First-principles data

## Hf2WNi (P4/mmm)
DFT-HSE06 results
formation enthalpy: -0.10 eV atom⁻¹